DFT results

ZrZnSnAl (space group Pmmm) / DFT (PBEsol) / bulk modulus: 99 GPa
Se4 V2 Zn1 (space group C2/m, #12) / PET-OMat-S (machine-learned potential) / bulk modulus: 58 GPa
Ga2 N1 Y6 (space group Fm-3m, #225) / DFT (r2SCAN) / bulk modulus: 65 GPa
LiHfIrSn (space group F-43m) / DFT (LDA) / bulk modulus: 168 GPa
N8 Ta5 Zr3 (space group Amm2, #38) / DFT (PBEsol) / bulk modulus: 322 GPa
Cu2CdSiSe2Te2 (space group Fmm2) / PET-OMAD-S (machine-learned potential) / bulk modulus: 59 GPa
Au6 Sc1 Zn1 (space group Cm, #8) / MACE-MPA-0 (machine-learned potential) / bulk modulus: 116 GPa
Ca1 Cl3 In1 (space group R3m, #160) / DFT (PBEsol) / bulk modulus: 22 GPa
Al3 F4 S4 Sc1 (space group P3m1, #156), same cell size and shape as Al3GaS4F4 / HSE06+D3 / bulk modulus: 33 GPa
CuAu-ordered copper indium disulfide / WC / bulk modulus: 77 GPa; vs measured: CuInS2 (chalcopyrite, I-42d): bulk modulus 71.1 GPa
La1 Mn1 N1 P1 (space group P4/nmm, #129) / DFT (LDA) (remark: doubtful) / bulk modulus: 186 GPa
B2 VRu / DFT (r2SCAN) / bulk modulus: 272 GPa
Au4 Ta7 V1 (space group I4mm, #107) / PET-OMat-S (machine-learned potential) / bulk modulus: 186 GPa
Y4PdNi2Zn (space group R-3m) / MACE-MPA-0 (machine-learned potential) / bulk modulus: 75 GPa
Co2 Nb5 (space group I4/mmm, #139) / MACE-MPA-0 (machine-learned potential) / bulk modulus: 204 GPa
Al8 Ni3 Rh3 Ru2 (space group P4mm, #99) / PET-OMat-S (machine-learned potential) / bulk modulus: 180 GPa
InAl2Sb3 (space group Imm2) / DFT (LDA) / bulk modulus: 53 GPa
Cl4 S2 Sc4 Se1 Te1 (space group Cm, #8) / PET-OMat-S+D3(BJ) (machine-learned potential) / bulk modulus: 26 GPa
Ca2 In1 O6 Sb1 (space group R3, #146) / DFT (PBEsol) / bulk modulus: 141 GPa
CaP4 (space group P21/c) / PET-OMAD-S+D3(BJ) (machine-learned potential) / bulk modulus: 53 GPa
Fe1 Pd14 Pt1 (space group Amm2, #38) / EAM (force field) / bulk modulus: 195 GPa
Hf1 S2 Se2 Sn1 (space group P2/m, #10) / r²SCAN+D3(BJ) / bulk modulus: 34 GPa
YInSe3 (space group R3m) / r²SCAN+D3(BJ) / bulk modulus: 35 GPa
O (space group P41212) / MACE-MPA-0+D3(BJ) (machine-learned potential) / bulk modulus: 6 GPa; vs measured: O2 (γ, Pm-3n): bulk modulus 2.24 GPa (54 K, from elastic constants)
As4 Cd1 Mg1 Si2 (space group I-4, #82) / DFT (PBEsol) / bulk modulus: 65 GPa
Nb2 Pt1 V2 (space group Pm, #6), Pm-ordered, unlike-pair fraction 55% / PET-MAD-S 1.6 (machine-learned potential) / bulk modulus: 178 GPa
ZnAl2SnO6 (space group R3), R3 order with 77% unlike pairs / rigid-ion Morse (force field) / bulk modulus: 213 GPa
ZrGaAl2 (space group I4/mmm) / PET-OMAD-S (machine-learned potential) / bulk modulus: 100 GPa
Ti3SiB (space group Cmcm), on the lattice of Ti3SiC / SevenNet-l3i5 (machine-learned potential) / bulk modulus: 156 GPa
Ag4 Al3 Ca2 Mg1 (space group P-4m2, #115) / PET-MAD-S 1.6 (machine-learned potential) / bulk modulus: 60 GPa
C6H17SbN2O5 (space group P-1, #2) / rVV10 / bulk modulus: 16 GPa
Mn3 W5 (space group I4/mmm, #139), same cell size and shape as Fe5Mn3 / DFT (r2SCAN) / bulk modulus: 587 GPa